trigonal Cd2PI(11-20) slab (space group P3m1), slab thickness = 4.3 Å; DFT (r2SCAN); surface energy σ 0.22 J/m²
rhombohedral Li2CuAlAs2(11-20) slab (space group R3m), slab thickness = 6.2 Å; PET-MAD-S 1.6 (machine-learned potential); surface energy σ 0.63 J/m²
WC-type molybdenum mononitride(11-20) slab (space group P-6m2), slab thickness = 8.5 Å; DFT-PBEsol; surface energy σ 2.24 J/m²
cubic nickel(111) slab (space group Fm-3m), slab thickness = 10.0 Å; PET-OMat-S (machine-learned potential); surface energy σ 2.05 J/m² [lab value: Ni (Fm-3m): mean surface energy 2.3 J/m²]
trigonal Co2NiSi6(11-20) slab (space group P-3m1), slab thickness = 3.8 Å; DFT-PBE; surface energy σ 1.50 J/m²
trigonal RuWN2(11-20) slab (space group P3m1), slab thickness = 8.5 Å; DFT-PBE (remark: doubtful: it includes the strain energy of another functional's geometry); surface energy σ 1.16 J/m²
ferroelectric orthorhombic hafnium oxide(010) slab, slab thickness = 15.2 Å; MACE-MPA-0 (machine-learned potential); surface energy σ 1.64 J/m²
tetragonal calcium diazenide(100) slab (space group I4/mmm), slab thickness = 5.3 Å; PET-OMat-S (machine-learned potential); surface energy σ 0.52 J/m²